1. tetragonal AlMn<sub>4</sub> (No. 92): DFT-r2SCAN formation energy per atom -0.15 eV per atom
2. monoclinic NiPS<sub>3</sub> (No. 12): DFT-r2SCAN formation energy per atom -0.42 eV per atom
3. monoclinic Mg<sub>3</sub>NaO<sub>4</sub>Rb (No. 8): DFT-r2SCAN formation energy per atom -2.33 eV per atom
4. orthorhombic CoMnO<sub>6</sub>Pt<sub>2</sub> (No. 65): DFT-r2SCAN formation energy per atom -1.02 eV per atom